r2SCAN+U gives K₃MgV₂F₉ (P3̄m1) a m_h* (ab plane) of 26 m₀.
r2SCAN+U predicts that MnTi2(PO4)3 (R-3c) has a m_h* (ab plane) of 10 m₀ and a hole effective mass along [001] of 2.1 m₀.
r2SCAN+U predicts that Co₃(SeO₃)₃·H₂O (P1̄) has a hole effective mass m_h* at 5° to the [111̄] axis of 9.5 m₀ and a hole effective mass m_h* at 15° to the [11̄1] axis of 35 m₀.
r2SCAN meta-GGA gives Ag₃NSeO₃ (R3c) a m_h* (ab plane) of 2.8 m₀ and a hole effective mass along [001] of 1.6 m₀.
r2SCAN meta-GGA predicts that Rb3LiPtO4 (C2/c) has a hole effective mass m_h* at 25° to the [101] axis of 6.6 m₀ and a hole effective mass along [010] of 13 m₀.
r2SCAN meta-GGA predicts that BaTiO3 (P-3m1) has a m_h* (ab plane) of 3.2 m₀ and a hole effective mass along [001] of 22 m₀.
r2SCAN meta-GGA predicts that BaCuAlP2 (Cmme) has a hole effective mass along [010] of 0.29 m₀, a hole effective mass along [001] of 0.85 m₀ and a hole eff. mass (a direction) of 1.2 m₀.
r2SCAN+U+rVV10 predicts that NaCaMnCl₅ (C2/c) has a hole effective mass m_h* at 5° to the [101] axis of 2.3 m₀ and a hole effective mass m_h* at 11° to the [101̄] axis of 18 m₀.
r2SCAN meta-GGA predicts that CmOCl (P4/nmm) has a m_h* (ab plane) of 2.1 m₀.
r2SCAN meta-GGA predicts that K₃Ba₂PaO₆ (C2/m) has a hole effective mass along [010] of 3.2 m₀, a hole effective mass at 7° from the a axis of 3.7 m₀ and a hole effective mass at 7° from the c* axis of 8.2 m₀.
r2SCAN+rVV10 predicts that IrSbSe₄ (C2/m) has a hole effective mass at 9 degrees from the direction perpendicular to the bc plane of 0.22 m₀, a hole effective mass at 9° from the c axis of 1.4 m₀ and a hole effective mass along [010] of 2.6 m₀.
r2SCAN meta-GGA gives orthorhombic silver sulfate a hole eff. mass (a direction) of 1.7 m₀, a hole effective mass along [001] of 2.0 m₀ and a hole effective mass along [010] of 3.1 m₀.
r2SCAN meta-GGA gives Ca₃Al₂(SeO₃)₆ (R3̄c) a m_h* (ab plane) of 12 m₀ and a hole effective mass along [001] of 18 m₀.
r2SCAN+rVV10 gives AgC₄N₃ (silver tricyanomethanide) (Ima2) a hole eff. mass (a direction) of 1.2 m₀, a hole effective mass along [001] of 3.4 m₀ and a hole effective mass along [010] of 6.4 m₀.
r2SCAN+rVV10 gives AlPo (P6₃/mmc) a m_h* (ab plane) of 1.1 m₀ and a hole effective mass along [001] of 0.11 m₀.
r2SCAN meta-GGA gives KLiMnS2 (I-4m2) a m_h* (ab plane) of 1.4 m₀ and a hole effective mass along [001] of 0.85 m₀.